## NbTe4 [C2/c], Sn substituting for Nb, 1 in 6
DFT (r2SCAN) results
computed gap between filled and empty levels: 0.000 eV

## CsGaSe₂ [C2, #5], I-for-Se substitution (6-fold site), sublattice concentration 1/16
DD-r²SCANH results
computed gap between filled and empty levels: 2.343 eV
net spin moment of the cell: 1 μB
largest spin moment on one atom: 0.283 μB

## U₃Sb₄ [I4̄3d, #220]
hybrid DFT (HSE06) results
remark: doubtful: the moment doesn't fit the electron count, so bands are partly filled on this k-mesh
computed gap between filled and empty levels: 0.000 eV
largest spin moment on one atom: 2.518 μB
experimental value: ordered moment = 2.36 μB (Th3P4 type, for U, U5-6 sites, net moment along [001])

## Ga₈PAs₇ [R3, #146], Si-for-Ga substitution (site 2 of 4), sublattice concentration 1/16
DFT (r2SCAN) results
computed gap between filled and empty levels: 0.000 eV

## In₈PAs₃Sb₄ [Cm, #8], Ge-for-Sb substitution (site 2 of 4), sublattice concentration 1/12
rev-vdW-DF2 results
computed gap between filled and empty levels: 0.000 eV

## Ge23Se [P1], middle pair
DFT (r2SCAN) results
computed gap between filled and empty levels: 0.022 eV

## In₂Ga₂PAs₃ [Amm2, #38], Pb-for-In substitution, sublattice concentration 1/8
DFT (r2SCAN) results
computed gap between filled and empty levels: 0.000 eV

## HgInAsSe [R3m, #160]
hybrid DFT (HSE06) results
computed gap between filled and empty levels: 0.199 eV

## YCuF₆ [R3̄, #148], neutral F vacancy, 32-atom supercell
DD-PBE0 results
computed gap between filled and empty levels: 4.109 eV
net spin moment of the cell: 7 μB
largest spin moment on one atom: 1.387 μB

## alpha-Mg₃N₂, Co-for-Mg substitution, sublattice concentration 1/24
DFT-PBEsol results
computed gap between filled and empty levels: 0.184 eV

## BeHg3Te4 [Amm2], Au substituting for Hg (site 2 of 2), 1 in 12
DFT (r2SCAN) results
computed gap between filled and empty levels: 0.000 eV

## stannite Cu₂HgSiTe₄, Mn-for-Hg substitution, sublattice concentration 1/4
BEEF-vdW results
computed gap between filled and empty levels: 0.094 eV

## Ge₄Si [Cm, #8], neutral Ge vacancy (site 5 of 8), 50-atom supercell
GFN1-xTB (tight binding) results
computed gap between filled and empty levels: 0.000 eV

## Sc₂IrBiO₈ [Cmmm, #65], neutral O vacancy (next to 1 Bi, 1 Ir and 1 Sc), 24-atom supercell
hybrid DFT (HSE06) results
remark: not the ground state
computed gap between filled and empty levels: 1.470 eV
net spin moment of the cell: 4 μB
largest spin moment on one atom: 1.216 μB

## Ca₃Ag₃As₂Sb [P31m, #157]
hybrid DFT (HSE06) results
remark: doubtful
computed gap between filled and empty levels: 0.096 eV

## NbOsSb [F4̄3m, #216], neutral native Os interstitial, 24-atom supercell
DFT-PBEsol results
remark: doubtful: the moment doesn't fit the electron count, so bands are partly filled on this k-mesh
computed gap between filled and empty levels: 0.000 eV

## Ca₂HgI₄ [R3̄m, #166], neutral antisite Ca on the I sublattice (site 1 of 2), 28-atom supercell
hybrid DFT (HSE06) results
computed gap between filled and empty levels: 0.000 eV
largest spin moment on one atom: 0.090 μB

## MgH₆Cu₃O₆Cl₂ [P3̄m1, #164], neutral antisite Mg on the Cu sublattice, 36-atom supercell
hybrid DFT (HSE06) results
computed gap between filled and empty levels: 3.699 eV
net spin moment of the cell: 5 μB
largest spin moment on one atom: 0.770 μB

## MgHg₂Te₃ [Imm2, #44], Ga-for-Mg substitution, sublattice concentration 1/5
DFT (LDA) results
computed gap between filled and empty levels: 0.000 eV

## cinnabar HgTe, Zr-for-Hg substitution, sublattice concentration 1/12
hybrid DFT (HSE06) results
computed gap between filled and empty levels: 0.000 eV

## Cd₂Zn₄S₃Te₃ [P3m1, #156], neutral Te vacancy (site 3 of 3), 48-atom supercell
vdW-DF3-opt2 results
computed gap between filled and empty levels: 0.000 eV

## Al₆P₃AsSb₂ [P3m1, #156], Hg-for-Al substitution (site 4 of 6), sublattice concentration 1/18
DFT (r2SCAN) results
remark: doubtful: the moment doesn't fit the electron count, so bands are partly filled on this k-mesh
computed gap between filled and empty levels: 0.000 eV

## Sn₃S₂Se₄ [P3̄m1, #164], P-for-S substitution, sublattice concentration 1/8
r²SCAN+D3(BJ) results
computed gap between filled and empty levels: 0.000 eV
computed widest gap near the Fermi level: 0.212 eV

## Al₂SnTe [I4̄2d, #122], neutral Sn vacancy, 32-atom supercell
PBEsol+D3(BJ) results
computed gap between filled and empty levels: 0.000 eV

## LiLa2FeO6 [R-3], Br substituting for Fe, 1 in 4
DFT-PBEsol results
remark: not the ground state
computed gap between filled and empty levels: 0.161 eV

## Si5Ge3Sn2 [Imm2], neutral Ge-on-Sn antisite (next to 2 Ge and 2 Si), 30-atom cell
DFT (LDA) results
computed gap between filled and empty levels: 0.183 eV

## In8P3As5 [R3m], neutral P vacancy (site 1 of 3), 48-atom cell
DFT-PBEsol results
computed gap between filled and empty levels: 0.000 eV

## BaIn2Ir4Sn4 [I-42m], Pb substituting for Sn, 1 in 12
DFT (LDA) results
computed gap between filled and empty levels: 0.084 eV

## In₃GaSb₄ [I4̄2m, #121], neutral Ga vacancy, 40-atom supercell
r²SCAN+D3(BJ)-ATM results
computed gap between filled and empty levels: 0.000 eV

## Ta₃Nb₅P₈ [P1, #1], neutral antisite Nb on the Ta sublattice (site 2 of 2), 32-atom supercell
hybrid DFT (HSE06) results
computed gap between filled and empty levels: 0.064 eV

## K2Cu3Ge5O14 [P-1], Pb substituting for Ge (site 3 of 3), 1 in 5
hybrid DFT (HSE06) results
computed gap between filled and empty levels: 2.484 eV
net spin moment of the cell: 3 μB
largest spin moment on one atom: 0.756 μB

## MgZn₅S₅Te [P3m1, #156], neutral Zn vacancy (site 2 of 5), 48-atom supercell
r²SCAN+D3(BJ)-ATM results
computed gap between filled and empty levels: 0.000 eV